DFT results

r2SCAN+rVV10 gives HfO2:Er (Pca2₁, 6.25% cation-site substitution, 1.56% of O sites vacant for charge balance) (Hf30Er2O63 SQS supercell, one configuration, matched to the polar phase's (001) plane at +2% biaxial strain, own lowest-energy orientation) a mean Bader charge of Er of 2.21 e, a mean Bader charge of Hf of 2.73 e and a mean Bader charge of O of -1.37 e.